First-principles data

Q: What does the study of a defect (r2SCAN+rVV10, against HSE06's band edges) give for a Cd self-interstitial (Cd_{i}) in CuCd2GaSe4 (I-42m)?
A: The defect's formation energy in mid-gap, under the growth that favours it is 2.00 eV and the interstitial's formation energy in mid-gap, from its element is 1.35 eV.

Task: estimate the the study of a defect (r2SCAN, against HSE06's band edges) result for Fe in an interstitial position (Fe_{i}) in BaCaSi (Pnma).
Answer: defect's formation energy in mid-gap, under the growth that favours it 1.60 eV and interstitial's formation energy in mid-gap, from its element 1.60 eV

Task: estimate the the study of a defect (r2SCAN+rVV10, against HSE06's band edges) result for Ge at the S position (Ge_{S}) in moly disulfide (MoS2) (P63/mmc).
Answer: defect's formation energy in mid-gap, under the growth that favours it 1.80 eV

Task: estimate the the study of a defect (r2SCAN+rVV10, against HSE06's band edges) result for C in an interstitial position (C_{i}) in dibismuth triselenide (Bi2Se3) (C2/m).
Answer: defect's formation energy in mid-gap, under the growth that favours it 3.45 eV and interstitial's formation energy in mid-gap, from its element 3.45 eV

Task: estimate the the study of a defect (r2SCAN+rVV10, against HSE06's band edges, with one trapped carrier's self-interaction removed) result for Au at the Zn position (Au_{Zn}) in Mg4ZnSe5 (R3m).
Answer: defect's formation energy in mid-gap, under the growth that favours it 0.88 eV

Q: What does the study of a defect (r2SCAN, against HSE06's band edges) give for Ga at the Si position (Ga_{Si}) in 10H-carborundum (P3m1)?
A: The defect's formation energy in mid-gap, under the growth that favours it is 1.33 eV.

Q: What does the study of a defect (r2SCAN, against HSE06's band edges, with one trapped carrier's self-interaction removed) give for interstitial Al in ilmenite-type ZnGeO3 (R-3)?
A: The defect's formation energy in mid-gap, under the growth that favours it is 0.29 eV and the interstitial's formation energy in mid-gap, from its element is -4.05 eV.

Task: estimate the the study of a defect (r2SCAN, against HSE06's band edges) result for O at the S position (O_{S}) in Zn8Se7S (F-43m).
Answer: defect's formation energy in mid-gap, under the growth that favours it 0.99 eV and defect's formation energy in mid-gap on its cheapest site, under the growth that favours it 0.99 eV